When Y5ZnGa2 in I4/mcm is calculated with r²SCAN, the interband ε2 (3 eV) is 6.8 and the interband ε2 (5 eV) is 8.0.
We ran r²SCAN on HfZrZn2 in P4/mmm and found that its interband ε2 (0.5 eV) is 47, its interband ε2 (0.75 eV) is 42, its interband ε2 (1 eV) is 30, its interband ε2 (1.25 eV) is 25, its interband ε2 (1.5 eV) is 28 and its interband ε2 (2 eV) is 27.
When MgPdSn2 in P2_1/m is calculated with r²SCAN, the interband ε2 (0.5 eV) is 54, the interband ε2 (0.75 eV) is 54, the interband ε2 (1 eV) is 55, the interband ε2 (1.25 eV) is 38, the interband ε2 (1.5 eV) is 29 and the interband ε2 (2 eV) is 24.
When YAgGa5 in P4/mmm is calculated with r²SCAN, the interband ε2 (3 eV) is 13 and the interband ε2 (5 eV) is 5.5.
When Zr3Pd4Ge2Si2 in Immm is calculated with r²SCAN, the interband ε2 (0.5 eV) is 65, the interband ε2 (0.75 eV) is 35, the interband ε2 (1 eV) is 28, the interband ε2 (1.25 eV) is 25, the interband ε2 (1.5 eV) is 25 and the interband ε2 (2 eV) is 19.
We ran r2SCAN+rVV10 on TiAsTe4 in C2/m and found that its interband ε2 (3 eV) is 18 and its interband ε2 (5 eV) is 4.9.
We ran r²SCAN on LaPdAl4 in Pmma and found that its interband ε2 (3 eV) is 18 and its interband ε2 (5 eV) is 7.5.
We ran r²SCAN on HfPdAg in I4mm and found that its interband ε2 (0.5 eV) is 2.0, its interband ε2 (0.75 eV) is 7.2, its interband ε2 (1 eV) is 15, its interband ε2 (1.25 eV) is 19, its interband ε2 (1.5 eV) is 12 and its interband ε2 (2 eV) is 14.
When La4Rh3 in I-43d is calculated with r²SCAN, the interband ε2 (0.5 eV) is 66, the interband ε2 (0.75 eV) is 39, the interband ε2 (1 eV) is 35, the interband ε2 (1.25 eV) is 31, the interband ε2 (1.5 eV) is 26 and the interband ε2 (2 eV) is 23.
We ran r²SCAN on Ni2ZnGa in Fm-3m and found that its interband ε2 (3 eV) is 5.7 and its interband ε2 (5 eV) is 6.5.
We ran r²SCAN on Hf2TaAg in P4/mmm and found that its interband ε2 (0.5 eV) is 68, its interband ε2 (0.75 eV) is 58, its interband ε2 (1 eV) is 41, its interband ε2 (1.25 eV) is 30, its interband ε2 (1.5 eV) is 29 and its interband ε2 (2 eV) is 28.
When Zn2Ga6Al3 in R-3m is calculated with r²SCAN, the interband ε2 (0.5 eV) is 301, the interband ε2 (0.75 eV) is 143, the interband ε2 (1 eV) is 91, the interband ε2 (1.25 eV) is 59, the interband ε2 (1.5 eV) is 52 and the interband ε2 (2 eV) is 21.